Computed values

compound  theory  remark  ΔG$_{ads}$ (harmonic approximation, 200 °C, 10 Pa) [eV]  ΔG$_{ads}$ (harmonic approximation, 300 °C, 10 Pa) [eV]  ΔG$_{ads}$ (harmonic approximation, 400 °C, 10 Pa) [eV]
W(110) with adsorbed CH$_3$CH$_2$I  rev-vdW-DF2  this method missed its lab check on binding energies  -0.14  0.10  0.34